Compound  Space group  Case  Method  Remark  Result
chalcopyrite CuBS2  -  Ru at the Cu position, site fraction 1/10  DFT (PBEsol)  -  calculated highest occupied to lowest unoccupied eigenvalue gap 0.229 eV
Zn4SSe2Te(11-20) surface  R3m  4.0 Å thick layer  hybrid DFT (HSE06)  -  calculated electronic band gap 3.48 eV
Ti3NiAgAl  I4/mmm  -  GAM  -  average DOS within approximately ±0.4 eV of the Fermi level 1.087 states/eV per atom
In2Al3N5  C2  -  hybrid DFT (HSE06)  -  calculated largest energy gap near the Fermi level 2.981 eV; calculated highest occupied to lowest unoccupied eigenvalue gap 2.981 eV
Cs3OsO4  I4/mmm  neutral Cs-site vacancy (8-fold site), 32-atom supercell  DFT (r2SCAN)  -  avg. 1NN radial relaxation around the defect (+ outward, − inward) 0.176 Å; maximum host-atom displacement 0.233 Å
ZnCd3Sn4As6Sb2  P1  -  PET-MAD-S 1.6+D3(BJ) (machine-learned potential)  -  E_form -0.15 eV/atom
PoSbBr  P3m1  2D sheet, 2 monolayers  TPSS  doubtful  calculated electronic band gap 0.24 eV
Zr3RuO  -  (110) surface slab, thickness ≈ 9 Å, indices referred to the ordered cell, Ti substituted for the outermost Zr  DFT (PBEsol)  -  average nearest-neighbor distance ⟨dNN⟩ 2.237 Å; geometric thickness (center to center of the outermost atoms) 7.844 Å; distance from a substituent to the closest unsubstituted atom of the slab 1.976 Å